Calculated properties

compound & symmetry & method & result \\
\hline
Sr5Ni3Ga2O14 & C2 & a learned potential, harmonic, on a structure that the potential relaxed and DFT didn't & lowest Γ-point optical phonon frequency from a machine-learned potential (negative if imaginary) 60 1/cm; highest zone-centre mode wavenumber from an ML force field neglecting LO/TO splitting 773 1/cm; phonon ω$_{min}$ over cell-doubling q (ML potential, < 0 if imaginary) 35 1/cm; MLIP maximum phonon frequency 780 1/cm \\
NaAlGe$_{3}$O$_{8}$ & No. 8 & PET-MAD, harmonic (on a structure that the potential relaxed and DFT didn't) & lowest Γ-point optical phonon frequency from a machine-learned potential (negative if imaginary) 53 1/cm; highest zone-centre mode wavenumber from an ML force field neglecting LO/TO splitting 856 1/cm; phonon ω$_{min}$ over cell-doubling q (ML potential, < 0 if imaginary) -75 1/cm; wavenumber of the largest imaginary mode from a machine-learned force field (written as negative, 0 if absent) -75 1/cm; MLIP maximum phonon frequency 884 1/cm \\